DFT results

* NdCu2BiO2Se2 (P4mm): PBEsol+U largest spin moment on one atom 2.855 μB
* cubic sodium silver hafnium sulfide NaAg3HfS4 (No. 215): r²SCAN hole mass (harmonic mean over directions) 0.765 m_e, shear modulus (Hill average) 12.61 GPa, Young's modulus (Hill average) 33.73 GPa, elastic constant C11 61.99 GPa, elastic constant C12 20.86 GPa
* orthorhombic TiIrCoCu intermetallic (No. 47): PBEsol net magnetic moment 0.2 μB per atom
* orthorhombic Y2ReRu2 intermetallic (No. 71): r2SCAN+rVV10 volume 20 Å³ per atom